At the DFT-PBE level, MoCoTeO6 in P21212, no. 18 shows a ρ of 4.98 g/cm3, an energy relative to competing phases of 60 meV atom⁻¹ and a cohesion energy of 4.96 eV per atom.
According to DFT (r2SCAN), Na2H5B in Pc, no. 7 has a ρ of 1.07 g/cm3 and a cohesion energy of 2.83 eV per atom.
According to DFT (r2SCAN), CoLuH6 in R-3m, no. 166 has a ρ of 7.15 g/cm3, an energy relative to competing phases of -10 meV atom⁻¹ and a cohesion energy of 3.24 eV per atom.
At the DFT (r2SCAN) level, GdRuGe in Pnma shows a ρ of 9.67 g/cm3, an energy relative to competing phases of 18 meV atom⁻¹, a cohesion energy of 5.44 eV per atom and a density of states at the Fermi energy of 0.60 per eV per atom.
According to r2SCAN+rVV10, Cs2LiVS4 in Fddd has a ρ of 3.13 g/cm3, an energy relative to competing phases of -32 meV atom⁻¹ and a cohesion energy of 3.97 eV per atom.
At the DFT-PBE level, KFeO(SeO3) in P1 shows a ρ of 3.53 g/cm3 and a cohesion energy of 4.18 eV per atom.
According to DFT (r2SCAN), NbAcBa2O6 in P21/c, no. 14 has a ρ of 6.84 g/cm3 and a cohesion energy of 6.35 eV per atom.
According to r2SCAN+rVV10, AuAgS in C2/c, no. 15 has a ρ of 9.17 g/cm3 and a cohesion energy of 3.44 eV per atom. In experiments on AuAgS (petrovskaite), the density is 9.44 g/cm³ (X-ray density).
At the DFT (r2SCAN) level, PdV3C in Pm-3m, no. 221 shows a ρ of 7.19 g/cm3, an energy relative to competing phases of 101 meV atom⁻¹, a cohesion energy of 5.48 eV per atom and a density of states at the Fermi energy of 0.57 per eV per atom.
According to DFT (r2SCAN), Rb2TiSi3O9 in P63/m has a ρ of 3.60 g/cm3, an energy relative to competing phases of -36 meV atom⁻¹ and a cohesion energy of 6.02 eV per atom.
According to r2SCAN+U, V3RbO6 in P-1, no. 2 has a ρ of 3.68 g/cm3.
According to r2SCAN+rVV10, silver(II) hexafluoroantimonate in P-1, no. 2 has a ρ of 4.69 g/cm3, an energy relative to competing phases of -19 meV atom⁻¹ and a cohesion energy of 3.56 eV per atom.